Computed values

r2SCAN+rVV10 gives a randomly substituted solid solution of PbTeSe (Se fraction 0.629) in Fm-3m, cubic a mean nearest neighbour distances (Pb–Te) of 3.21 Å and a mean nearest neighbour distances (Pb–Se) of 3.10 Å.